When SrAu4Cd2 (space group I4/mmm) is calculated with r2SCAN meta-GGA, the interband ε2 (0.5 eV) is 28, the interband ε2 (0.75 eV) is 30, the interband ε2 (1 eV) is 28, the interband ε2 (1.25 eV) is 29, the interband ε2 (1.5 eV) is 29 and the interband ε2 (2 eV) is 27.
When Hf₂ON₂ (space group #9) is calculated with r2SCAN + spin-orbit coupling, the valence spin splitting is 28 meV and the conduction spin splitting is 51 meV.
We ran r2SCAN meta-GGA on La(SeO₄)Cl (space group #12) and found that its electron mass (along b) is 1.1 m_e, its electron mass (at 13° from [10−1]) is 1.9 m_e and its electron mass (at 10° from [101]) is 12 m_e.
When Cs2Sm2USe6 (space group C2/m) is calculated with r2SCAN+rVV10, the volume is 35.6 Å³ per atom.
When Ni4PdZn5 (space group P4/mmm) is calculated with r2SCAN meta-GGA, the nearest neighbours (Ni–Zn) is 2.47 Å and the nearest neighbours (Pd–Zn) is 2.61 Å.
We ran r2SCAN meta-GGA on RhSbS3 (space group Pnma) and found that its distance to the next valence band is 0.24 eV.
We ran r2SCAN meta-GGA on SrRu₂Al₉ (space group #191) and found that its field gradient Vzz (Sr) is -1.92 ×10²¹ V/m², its field gradient's asymmetry (Sr) is 0.00, its quadrupole coupling size (Sr) is 14.2 MHz, its highest NQR line (Sr) is 2.36 MHz, its field gradient Vzz (Ru) is 4.29 ×10²¹ V/m² and its field gradient's asymmetry (Ru) is 0.00.
When FeRuAlSi (space group #216) is calculated with r2SCAN meta-GGA, the electrons per atom (filled shells, Fe 3d) is 7.2, the band centre from the Fermi level (filled shells, Fe 3d) is -1.32 eV, the electrons per atom (filled shells, Ru 4d) is 7.7, the band centre from the Fermi level (filled shells, Ru 4d) is -2.90 eV, the electrons per atom (filled shells, Al 3p) is 2.1 and the band centre from the Fermi level (filled shells, Al 3p) is -4.56 eV.
We ran r2SCAN meta-GGA on Sr₂RhAg (space group #38) and found that its nearest neighbours (Rh–Ag) is 2.71 Å, its nearest neighbours (Sr–Ag) is 3.18 Å and its nearest neighbours (Sr–Rh) is 3.21 Å.
We ran r2SCAN+rVV10 on germanium selenide (space group #44) and found that its electrons per atom (filled shells, Ge 4s) is 1.8, its band centre from the valence band top (filled shells, Ge 4s) is -6.96 eV, its electrons per atom (filled shells, Ge 4p) is 2.0, its electrons per atom (filled shells, Se 4p) is 4.3 and its band centre from the valence band top (filled shells, Se 4p) is -3.17 eV.
When TlCr₃O₈ (space group #147) is calculated with r2SCAN+U, the electron mass (in the ab plane) is 2.2 m_e and the electron mass (along c) is 6.2 m_e.
We ran r2SCAN+rVV10 on Tl₃La₂CeS₆ (space group #12) and found that its nearest neighbours (Ce–S) is 2.86 Å, its nearest neighbours (La–S) is 2.89 Å and its nearest neighbours (Tl–S) is 3.25 Å.
We ran r2SCAN meta-GGA on Ba₃Ga₄Ge₂ (space group #12) and found that its reflectance (450 nm) is 41 %, its reflectance (550 nm) is 42 %, its reflectance (633 nm) is 45 % and its reflectance (650 nm) is 45 %.
We ran r2SCAN+rVV10 on TaTe₂Br₂ (space group #12) and found that its energy of formation is -0.59 eV per atom.
When V3O5F (space group Amm2) is calculated with r2SCAN+U, the mean electron mass is 2.20 electron masses.
We ran r2SCAN+rVV10 on La12Co5Rh (space group C2/m) and found that its mean Bader charge (La) is 0.78 e, its mean Bader charge (Co) is -1.53 e and its mean Bader charge (Rh) is -1.73 e.
We ran r2SCAN+U on Ba2MnTiO6 (space group Fm-3m) and found that its elastic constant (C11) is 303 GPa, its elastic constant (C12) is 112 GPa and its elastic constant (C44) is 138 GPa.
When Ba2Ca2BiSbN (space group I4mm) is calculated with r2SCAN+rVV10, the states at the Fermi level per eV per atom of its element (Ba 5d) is 0.22, the states at the Fermi level per eV per atom of its element (Ca 3d) is 0.13, the states at the Fermi level per eV per atom of its element (Bi 6s) is 0.005, the states at the Fermi level per eV per atom of its element (Bi 6p) is 0.97, the states at the Fermi level per eV per atom of its element (Sb 5s) is 0.005 and the states at the Fermi level per eV per atom of its element (Sb 5p) is 0.79.
When La₃YP₄ (space group #13) is calculated with r2SCAN+rVV10, the volume is 26.4 Å³ per atom.
When Cu3Nb(PO4)4 (space group Pm) is calculated with HSE06 hybrid DFT, the calculated band gap is 0.00 eV.
We ran r2SCAN+rVV10 on gallium selenide (space group #187) and found that its distance to the next valence band is 1.10 eV.
When Ba₂IrO₅ (space group #62) is calculated with r2SCAN meta-GGA, the Neel temperature is 77 K, the mean field temperature is 166 K, the Curie Weiss temperature is -261 K, the magnon bandwidth is 33 meV, the fastest magnon speed is 17 km/s and the slowest magnon speed is 3.0 km/s.
When MgCu₃Al₂ (space group #123) is calculated with r2SCAN meta-GGA, the electrons per atom (filled shells, Cu 3d) is 9.8, the band centre from the Fermi level (filled shells, Cu 3d) is -4.12 eV, the electrons per atom (filled shells, Al 3p) is 2.7 and the band centre from the Fermi level (filled shells, Al 3p) is -4.51 eV.
When FeIrZn (space group Imm2) is calculated with r2SCAN meta-GGA, the electrons per atom (filled shells, Fe 3d) is 6.6, the band centre from the Fermi level (filled shells, Fe 3d) is -3.50 eV, the electrons per atom (filled shells, Ir 5d) is 8.3, the band centre from the Fermi level (filled shells, Ir 5d) is -3.03 eV, the electrons per atom (filled shells, Zn 3d) is 9.9 and the band centre from the Fermi level (filled shells, Zn 3d) is -7.62 eV.
We ran r2SCAN+rVV10 on Tb₆CoTe₂ (space group #26) (remark: 4f moments left out) and found that its log moment slope with log volume is 3.66 and its hydrostatic bulk modulus is 60.2 GPa.
We ran r2SCAN+rVV10 on C7H5Cl5OTi (space group P-1) and found that its field gradient Vzz (Ti) is 1.69 ×10²¹ V/m², its field gradient's asymmetry (Ti) is 0.66, its quadrupole coupling size (Ti) is 10.1 MHz, its highest NQR line (Ti) is 2.06 MHz, its field gradient Vzz (O) is -13.3 ×10²¹ V/m² and its field gradient's asymmetry (O) is 0.46.
We ran r2SCAN meta-GGA on Sr₄Al₆CrO₁₆ (space group #119) and found that its electron density of states mass is 6.5 m_e, its effective density of conduction states at 300 K is 4.1e+20 per cm³, its distance to the next conduction band is 0.12 eV, its hole mass is 2.0 m_e, its hole density of states mass is 1.8 m_e and its effective density of valence states at 300 K is 6.3e+19 per cm³.
We ran r2SCAN meta-GGA on VNiCuZn (space group #99) (remark: With all its spins parallel, the crystal lies 44 meV per spin above this order in r2SCAN, which is far less than in the model. So its spins don't follow the model, and none of these values can be relied on) and found that its Neel temperature is 252 K, its mean field temperature is 355 K, its Curie Weiss temperature is -338 K and its magnon bandwidth is 139 meV.
We ran r2SCAN meta-GGA on Mg₂RhGa₈ (space group #123) (remark: metallic, and in good metals electrons carry most of the heat) and found that its bulk over shear modulus is 3.55, its longitudinal sound speed is 3.97 km/s, its transverse sound speed is 1.80 km/s, its mean sound speed is 2.02 km/s, its Debye temperature is 233 K and its minimum lattice thermal conductivity is 0.63 W/(m K).
When spinel Y₂ZnS₄ is calculated with r2SCAN meta-GGA, the shear modulus is 32.1 GPa, the Young's modulus is 83.9 GPa, the Poisson ratio is 0.31, the density is 3.73 g/cm³, the hydrostatic bulk modulus is 71.8 GPa and the universal anisotropy index is 0.12.
When Fr2MoF6 (space group I4/mmm) is calculated with r2SCAN+U, the mean Bader charge (Fr) is 0.96 e, the mean Bader charge (Mo) is 2.59 e and the mean Bader charge (F) is -0.75 e.
When Ti₆PtAu (space group #200) is calculated with r2SCAN meta-GGA, the calculated band gap with spin-orbit coupling is 0.00 eV.